Simulation summary

Within PBEsol on HSE06 geometries, the point defect F_O in monoclinic zirconium oxide [P2₁/c, #14] (charge 0, spin 1/2, on the O site with 3 Zr at a mean 2.09 Å, about C1 symmetry, nucleus: Zr with 6 O at 2.09 to 2.29 Å and 1 F at 2.22 Å, with the most spin) (remark: hardly checked against measurements for such a metal; the orbital term is left out, and may be large; the isotropic part lacks core polarization) is found to have a ⁹¹Zr dipolar hyperfine term T (A∥ = a_iso + 2T) of -8.58 MHz.
Within HSE06, a F_O-V_O pair in ordered Hf₀.₅Zr₀.₅O₂ [Pc, #7] (polar orthorhombic phase, Hf and Zr in alternate (001) planes, charge 0, spin 1/2, on the O site with 2 Hf and 1 Zr at a mean 2.11 Å and the O site with 2 Hf and 2 Zr at a mean 2.19 Å, about C1 symmetry, nucleus: Zr with 6 O at 2.07 to 2.25 Å, with the most spin) (remark: hardly checked against measurements for such a metal; the orbital term is left out, and may be large; the isotropic part lacks core polarization) is found to have a ⁹¹Zr dipolar hyperfine term T (A∥ = a_iso + 2T) of -9.18 MHz.